PBEsol predicts that SrWNiAs$_{2}$ (space group I-4m2) has a density of 8.132 g/cm³, a mean distance to the nearest neighbour of 2.608 Å, a lattice constant a of 3.955 Å, a lattice constant c of 12.53 Å and a mean distance from the W site to its 4 nearest neighbours of 2.441 Å.